Within PBEsol on HSE06 geometries, In on Ga's site next to a vacancy of O in beta-Ga2O3 in C2/m (charge +1, spin 1/2, on the Ga site with 4 O at a mean 1.84 Å and the O site with 3 Ga at a mean 1.91 Å, about Cs symmetry, nucleus: Ga with 5 O at 1.90 to 2.03 Å, 3.31 Å from the atom with the most spin, mean of 2 alike) (remark: this charge is never the stable one; the isotropic part lacks core polarization) is found to have an isotropic ⁶⁹Ga hyperfine coupling a of 83.6 MHz and an axial ⁶⁹Ga hyperfine coupling b (A∥ = a + 2b) of 7.01 MHz.

A nearest-neighbor Mn_Ga–N_i pair in hexagonal gallium mononitride (charge 0, spin 5/2, about C1 symmetry, nucleus: Ga with 4 N at 1.85 to 1.92 Å, 3.62 Å from the atom with the most spin) was studied in DD-PBE0 on HSE06 geometries (remark: a state with opposed spins is lower; not HSE06's ground state; the isotropic part lacks core polarization), where its isotropic ⁶⁹Ga hyperfine coupling a equals -19.9 MHz and its axial ⁶⁹Ga hyperfine coupling b (A∥ = a + 2b) equals -1.35 MHz.